Hf0.486Zr0.514S2 (P-3m1, trigonal), random solid solution by HSE06 → calculated band gap 1.73 eV